Computed values

| formula | symmetry | case | method | remark | result | experiment |
|---|---|---|---|---|---|---|
| SnO | - | neutral O vacancy in a sheet, 36-atom cell, O-rich | SevenNet-l3i5 (machine-learned potential) | - | formation enthalpy 3.92 eV | - |
| C54 titanium disilicide (010) | - | film 6.1 angstroms in thickness | GGA-PBE | - | electron work function 4.68 eV | TiSi2 (Fddd): work function = 4 eV |
| In6Te5S | - | sheet | GGA-PBEsol | - | ΔHf -0.31 eV/atom | - |
| hexagonal Zr2RuC | P6_3/mmc | neutral Zr interstitial (Zr_i), 32 atoms per supercell, pure elements as reference | GGA-PBEsol | doubtful: the cell's symmetry or starting geometry may have kept it from a lower structure | formation enthalpy 2.95 eV | - |
| trigonal ordered Mg0.5Cd0.5S0.5Se0.5 | P3m1 | Ag-on-Cd substitution (Ag_Cd), sublattice concentration 1/9 | GGA-PBEsol | - | lattice parameter a 4.163 Å; lattice parameter c 6.722 Å; mean distance between the dopant and its 4 nearest neighbours 2.524 Å; relative change in volume per atom -0.485 % | - |
| trigonal ordered Mg0.5Zn0.5S0.5Se0.5 | P3m1 | - | GGA-PBEsol | - | mean atomic volume 22.5 Å³/atom | - |
| orthorhombic Ag3Cu3In2 | Pmm2 | Mg-on-In substitution (Mg_In) (next to 4 Ag, 2 Cu and 6 In), Mg doping level: 12.5% | GGA-PBE | - | density of states within about 0.4 eV of the Fermi energy 0.287 states/eV per atom | - |
| rutile SnO2 | P42/mnm | (100) surface, 12.0 Å film | GGA-PBE | - | average nearest-neighbour interatomic distance 2.058 Å; vertical distance between the film's topmost and bottommost nuclei 11.80 Å; minimum interatomic distance 2.021 Å | - |